First-principles data

Task: estimate the DFT-PBEsol result for the (001) surface of CuPt3Mn in Cmcm, no. 63 (slab thickness = 7.7 Å) (remark: not the ground state).
Answer: density of states within about 0.2 eV of the Fermi level 0.839 states/eV per atom, spin polarisation near the Fermi level 22.31 % and largest spin moment on one atom 3.950 μB

Q: What does PET-OMat-S (machine-learned potential) give for a Bi-for-Te substitution (next to 3 Hf) in a sheet of TiHf2Se2Te4 (sublattice concentration 1/12)?
A: The substitution energy is 1.69 eV.

Q: What does DFT-HSE06 give for the (11-20) surface of Ni3GeSi in P-6m2 (5.7 Å film)?
A: The work function is 4.86 eV.

Q: What does DFT-PBEsol give for Al2GaBN4 in I-4, no. 82 (remark: without LO-TO splitting)?
A: The top optical phonon is 785 cm⁻¹.

Task: estimate the DFT-r2SCAN result for BiLa3O3 in C2/m, no. 12.
Answer: lattice constant a 13.94 Å, lattice constant b 4.168 Å and lattice constant c 12.40 Å

In the lab, WO3 (P21/c) shows a band gap of 2.75 eV (crystalline).
Q: What does DFT (LDA) give for monoclinic WO3 in P21/c?
A: The calculated widest gap near the Fermi level is 1.280 eV and the calculated gap between filled and empty levels is 1.280 eV.

Task: estimate the DFT-r2SCAN result for a film, in (110) orientation, of AgPdSr2 (≈13-Å-thick layer).
Answer: work function 2.47 eV

Task: estimate the DFT-r2SCAN result for a neutral V-on-Sr antisite in SrAgVO4 in P21/m (28-atom cell).
Answer: largest spin moment on one atom 1.596 μB

Q: What does TASK give for a N-for-O substitution (site 2 of 8) in ivsite (Na3HS2O8) (sublattice concentration 1/32)?
A: The net spin moment of the cell is 1.003 μB and the largest spin moment on one atom is 0.620 μB.

Task: estimate the DFT-HSE06 result for a neutral Ba-site vacancy (6-fold site) in Ba2SiS4 in Ama2, no. 40 (28 atoms per supercell, pure elements as reference).
Answer: defect formation energy 7.26 eV

Task: estimate the DFT-PBEsol result for the (010) surface of Ag5Pd6Mg in Cmmm, no. 65 (slab thickness = 12.0 Å).
Answer: work function 4.86 eV

Q: What does r2SCAN+rVV10 give for orthorhombic SiS2 in Ibam?
A: The calculated widest gap near the Fermi level is 3.266 eV and the calculated gap between filled and empty levels is 3.266 eV.

Q: What does GAM give for a Li-for-Zn substitution in ZnPd4Sc2Y in R-3m, no. 166 (sublattice concentration 1/4)?
A: The substitution energy is 0.65 eV.

Q: What does DFT-HSE06 give for a Mn-for-Ti substitution in SnTi2PbO6 in Amm2, no. 38 (sublattice concentration 1/8)?
A: The lattice constant a is 3.790 Å, the lattice constant b is 7.551 Å, the lattice constant c is 9.413 Å, the mean distance from the doped site to its 5 nearest neighbours is 1.869 Å and the change in volume per atom is -1.496 %.

Q: What does DFT-PBEsol give for a film, in (110) orientation, of AuPd2Ca3 (thickness of about 7 Å, with substitution of the outermost Au by Hg) (remark: doubtful)?
A: The density of states within about 0.2 eV of the Fermi level is 0.368 states/eV per atom.

Q: What does DFT-HSE06 give for the (11-20) surface of MnKSbI6 in P312, no. 149 (slab thickness = 3.8 Å) (remark: doubtful: a label or description may not fit the structure that was computed)?
A: The calculated band gap is 2.36 eV.

Task: estimate the DFT-PBEsol result for Co7NiSiGe3 in Pm.
Answer: density of states within about 0.4 eV of the Fermi level 1.012 states/eV per atom, spin polarisation near the Fermi level -14.29 % and largest spin moment on one atom 0.487 μB

Q: What does HISS give for a neutral As-site vacancy (site 4 of 4) in a sheet of GeAs2 (48-atom supercell)?
A: The electron affinity is 4.71 eV.

Q: What does DFT-PBEsol give for the (100) surface of Ni2Pt6Nb in C2/m, no. 12 (slab thickness = 5.5 Å)?
A: The surface energy is 2.12 J/m².

Q: What does PBEsol+SOC give for the (100) surface of ZnGdAsO in P4/nmm, no. 129 (slab thickness = 5.9 Å)?
A: The largest spin moment on one atom is 6.723 μB and the largest orbital moment on one atom, in size is 0.041 μB.

Task: estimate the HSE12s+SOC result for the (101) surface of Zr4AuAs in P4/mcc (6.3 Å film) (remark: doubtful: it includes the strain energy of another functional's geometry).
Answer: surface energy 1.70 J/m²

Q: What does DFT-r2SCAN give for the (101) surface of CuAl2Se4 in I-42m (9.5 Å film)?
A: The surface energy is 0.63 J/m².

Task: estimate the DFT-PBEsol result for TlLi2AsS4 in I-42m, no. 121.
Answer: lowest optical phonon at the zone centre (negative if imaginary) 49.64 cm⁻¹

Task: estimate the EV93 result for the (110) surface of PdPt3Ge2 in Pmc21 (9.9 Å film).
Answer: density of states within about 0.2 eV of the Fermi level 0.359 states/eV per atom

Task: estimate the r2SCAN+SOC result for a Zn-for-Ag substitution (site 2 of 6) in Al5Ag3 in P3m1, no. 156 (5.56% Zn substitution).
Answer: density of states within about 0.4 eV of the Fermi level 0.335 states/eV per atom

Q: What does HSE06+D3(BJ) give for FeOCl-type ZrNCl (remark: doubtful)?
A: The hole mass (harmonic mean over directions) is 0.681 m_e.

Q: What does DFT-r2SCAN give for the (100) surface of InTl4Br5 in I4/m, no. 87 (slab thickness = 20.7 Å)?
A: The electron affinity is 2.96 eV.

Task: estimate the DFT-r2SCAN result for the (10-10) surface of SrPt2Ge in P63/mmc (11.3 Å film) (remark: doubtful: the cell's symmetry or starting geometry may have kept it from a lower structure).
Answer: surface energy 1.35 J/m²

Q: What does SevenNet-0 (machine-learned potential) give for a neutral N vacancy (next to 3 Ti and 3 Zr) in HfZrTi2N4 in R-3m (32-atom cell, from the pure elements)?
A: The defect formation energy is 2.93 eV.

Q: What does DFT-PBEsol give for a Se-for-S substitution in Cu3TiS4 in P-43m, no. 215 (sublattice concentration 1/16)?
A: The substitution energy is 0.25 eV.

Q: What does SevenNet-l3i5 (machine-learned potential) give for the (10-11) surface of Ge5Si in P-62m, no. 189 (slab thickness 8.8 Å, H-passivated)?
A: The surface energy relative to the bulk and H2 molecules is 0.524 J/m².

Task: estimate the r2SCAN+D3(BJ)-ATM result for the (001) surface of VLaO4 in I4_1/a, no. 88 (slab thickness = 14.8 Å).
Answer: ionization potential 7.07 eV